Simulation summary

Within rMS-RPBEl, NpNi₂Si₂ (I4/mmm) (remark: doubtful: the average over energy may be far from the value at the Fermi level itself, and can even change the other way) is found to have a DOS near EF (about ±0.4 eV) of 1.607 states/eV per atom.
TiPt3Al5 (Imm2) (+2% uniaxial strain along [100]) was studied in GGA-PBEsol, where its DOS near EF (about ±0.2 eV) equals 0.572 states/eV per atom, its strain energy per atom equals 3.048 meV atom⁻¹ and its uniaxial stress (tension positive) equals 3.059 GPa.